DFT results

formula; case; method; remark; log10 of the uptake rate ratio of Mo(110) to Si₃N₄ at 150 °C; log10 of the uptake rate ratio of Mo(110) to Si₃N₄ at 250 °C; log10 of the uptake rate ratio of Mo(110) to Si₃N₄ at 350 °C
Mo(110) (bare) against a-Si₃N₄ terminated by NH₂ at 4.3 per nm² and NH at 4.3 per nm²; "initial uptake of dicarbonyl(methylcyclopentadienyl)(nitrosyl)molybdenum after the inhibitor bis(dimethylamino)dimethylsilane (100 Pa; a layer with a one-molecule gap in each cell wherever it stays), gas-phase precursor at a pressure of 10 Pa"; transition-state theory on rev-vdW-DF2//r2SCAN+rVV10 (no better than guessing on published processes); "this method missed its lab check on sticking probabilities; first steps on ideal surfaces, not a film's selectivity; one patch of a glass that a learned potential made; the slab has a lower form; this approach missed its lab check on selectivity; uptake on Mo(110) may be too high"; 12.9; 11.5; 10.5